First-principles data

At the rev-vdW-DF2//r²SCAN+rVV10 level, the reaction [C5H9O2]* + HfCp(NMe2)3 → NMe2* + [C5H9O2]Hf(C5H5)(NMe2)2 (HfCp(NMe2)3 = (cyclopentadienyl)tris(dimethylamido)hafnium) at a full inhibitor layer of pivalic acid (bound by tBuCOOH + OH* → C5H9O2* + H2O; 2.8 per nm²) on a-SiO$_{2}$ with an OH site density of 4.1 sites/nm² (1.45 nm² surface unit cell) (remark: not checked against measurements; one patch of a glass that a learned potential made; the slab has a lower form) shows a ΔE$_{rxn}$ (separated reactants → adsorbed products) of -1.00 eV and a reaction energy between isolated reactants and isolated products of -0.90 eV.
At the RPBE//r²SCAN+rVV10 level, the reaction Ru(EtCp)(dmpd) → Ru(dmpd)* + EtCp* (Ru(EtCp)(dmpd) = (2,4-dimethylpentadienyl)(ethylcyclopentadienyl)ruthenium) on TiN (100), bare (1.16 nm² surface unit cell) (remark: not checked against measurements) shows a ΔE$_{rxn}$ (separated reactants → adsorbed products) of 1.91 eV.
At the r²SCAN+rVV10//rev-vdW-DF2 level, the conversion of adsorbed MoO$_{2}$(CH$_{3}$)Cl and adsorbed hydrogen into adsorbed MoO$_{2}$Cl and adsorbed CH$_{4}$ on Mo(111) (remark: this method puts whole depositions too far uphill) shows a ΔE$_{rxn}$ (species adsorbed separately) of 0.11 eV.
According to r²SCAN+rVV10//rev-vdW-DF2, cleavage of the Al–N(CH$_{3}$)$_{2}$ bond in adsorbed Al(N(CH$_{3}$)$_{2}$)F$_{2}$, yielding AlF$_{2}$* + N(CH$_{3}$)$_{2}$*, on Al/Ni-terminated NiAl(110) (remark: this method puts whole depositions too far uphill) has a ΔE$_{rxn}$ (species adsorbed separately) of 0.91 eV.
According to optB88-vdW//rev-vdW-DF2, decomposition of adsorbed CH$_{2}$CH to adsorbed CH$_{2}$ and adsorbed CH on the Ru(10$\bar{1}$1) surface (remark: not checked against measurements) has a ΔE$_{rxn}$ (species adsorbed separately) of -0.84 eV.
According to r²SCAN+rVV10, the etch step *Hf + *OH + HCl(g) → *Hf-Cl + H2O(g) (HCl turning OH into H2O) on hydroxylated monoclinic HfO2(-111), with 2.3 terminal OH, 2.3 bridging OH and 2.3 H2O per nm² (1.31 nm² cell) (remark: not checked against measurements) has a ΔE (separated reactants → separated products) of -0.42 eV, an energy of the adsorbed product state with respect to the separated reactants of -1.59 eV and a desorption energy (E$_{des}$) of the gas-phase product of 1.17 eV.
According to r²SCAN+rVV10//rev-vdW-DF2, surface decomposition of CH$_{3}$NH* to CH$_{2}$NH* + H* on the Si termination of TaSi$_{2}$(10$\bar{1}$2) (remark: not checked against measurements; the surface itself rearranges) has a ΔE$_{rxn}$ (species adsorbed separately) of 0.38 eV.
According to optB88-vdW//rev-vdW-DF2, IrF$_{2}$(ads) → IrF(ads) + F(ads) on IrAl(110) with mixed Al/Ir termination (remark: this method puts whole depositions too far uphill) has a ΔE$_{rxn}$ (species adsorbed separately) of -0.50 eV.
At the r²SCAN+rVV10 level, the reaction O-H* + Ru(EtCp)2 → O-Ru(EtCp)* + EtCpH (Ru(EtCp)2 = bis(ethylcyclopentadienyl)ruthenium) on amorphous Si$_{2}$N$_{2}$O with surface coverages of 1.7 nm⁻² for NH$_{2}$, 3.4 nm⁻² for OH and 3.4 nm⁻² for NH (1.18 nm² surface unit cell) (remark: not checked against measurements; its edge-sharing tetrahedra may be unusually reactive; one patch of a glass that a learned potential made; the slab has a lower form) shows a ΔE$_{rxn}$ (separated reactants → adsorbed products) of 0.45 eV, a reaction energy between isolated reactants and isolated products of 2.13 eV, a ΔE$_{rxn}$ (separated reactants → separated products, surface annealed) of 2.03 eV and a product desorption energy of 1.69 eV.
At the ωB97M-V//r²SCAN+rVV10 level, the reaction CoCp(CO)2 → CoC7H5O2* (in which the surface's Si-N bond parts; CoCp(CO)2 = dicarbonyl(cyclopentadienyl)cobalt) on a-Si$_{3}$N$_{4}$ slab terminated by NH$_{2}$ (4.3 nm⁻²) and NH (4.3 nm⁻²) (1.16 nm² surface unit cell) (remark: not checked against measurements; its edge-sharing tetrahedra may be unusually reactive; one patch of a glass that a learned potential made; the slab has a lower form) shows a reaction energy from the separated reactants to the adsorbed products, with the surface annealed of -0.66 eV.
According to optB88-vdW//r²SCAN+rVV10, the reaction SiH3(NSi2H6) → SiH2(NSi2H6)* + H* on pristine Cu(111) (0.88 nm² surface unit cell) (remark: not checked against measurements) has a reaction energy from the separated reactants to the adsorbed products, with the surface annealed of -0.78 eV.
At the rev-vdW-DF2//r²SCAN+rVV10 level, the reaction [C4H9S]* + HfCl4 → Cl* + [C4H9S]HfCl3 at a full inhibitor layer of butanethiol (bound by BuSH → C4H9S* + ½ H2; 5.4 per nm²) on pristine Pt(111) (1.67 nm² surface unit cell) (remark: not checked against measurements; the separated products may be too high) shows a reaction energy between isolated reactants and isolated products of 1.67 eV.
According to optB88-vdW//rev-vdW-DF2, TiF$_{4}$* → TiF$_{3}$* + F* on Si-terminated C54-TiSi$_{2}$(111) (8.8 preadsorbed Si/nm²) (1.36 nm² surface supercell) (remark: this method puts whole depositions too far uphill) has a ΔE$_{rxn}$ (species adsorbed separately) of 0.01 eV.
According to RPBE//rev-vdW-DF2, the Langmuir–Hinshelwood reaction PtCl2(CO)2* + H* → PtCl(CO)2* + HCl* on the Si termination of PtSi(011) (axis convention b < a < c) (remark: this method puts whole depositions too far uphill; a pose with a barely broken bond is lower; a bond is so stretched that an adsorbate may be little more than its pieces) has a ΔE$_{rxn}$ (species adsorbed separately) of 0.24 eV.
According to RPBE//r²SCAN+rVV10, the reaction O-H* + O-Si(SiCl3)Cl2* → (O)2Si(SiCl3)Cl* + HCl (later ligand exchange; following O-H* + Si2Cl6 → O-Si(SiCl3)Cl2* + HCl; the grafted Si is bonded to one O of the surface; SiCl3 = trichlorosilyl) on amorphous InGaZnO4 with 6.9 OH per nm² (1.16 nm² cell) (remark: not checked against measurements; may be largely strain; one patch of a glass that a learned potential made) has a ΔE$_{rxn}$ (separated products) of 0.08 eV, a reaction energy with products still adsorbed of -0.04 eV and an E$_{des}$ of the gaseous product of 0.12 eV.
According to RPBE//rev-vdW-DF2, the NH$_{3}$* + O* → NH$_{2}$* + OH* step on the (100) surface of CoSi with mixed Co/Si termination (remark: not checked against measurements) has a ΔE$_{rxn}$ (species adsorbed separately) of -0.26 eV.